Calculated properties

| compound | symmetry | system | functional | remark | result |
|---|---|---|---|---|---|
| AlOs | Pm-3m | Zn impurity, rich limits set by the pure elements or spontaneous vacancies, ignoring other compounds | RPBE on r²SCAN geometries | the same calculation in r2SCAN missed its lab check; this route is in doubt | activation energy for Os-vacancy-mediated diffusion at equilibrium under Os-rich conditions, referenced to the most stable site 3.88 eV; activation energy for Al-vacancy-mediated diffusion at equilibrium under Os-rich conditions, referenced to the most stable site 6.06 eV; activation energy for Os-vacancy-mediated diffusion at equilibrium under Al-rich conditions, referenced to the most stable site 3.15 eV; activation energy for Al-vacancy-mediated diffusion at equilibrium under Al-rich conditions, referenced to the most stable site 8.23 eV |
| adsorbed TaF4 on the Si-terminated (10-12) surface of TaSi2 at a preadsorbed Si coverage of 15.7 atoms nm⁻² | - | 1.53 nm² cell | optB88-vdW//rev-vdW-DF2 | the same calculation in rev-vdW-DF2 missed its lab check on clean surfaces; the surface itself rearranges; the layer rearranges into a lower form than its reference; the layer is metastable | adsorption energy (negative values indicate binding) -1.88 eV |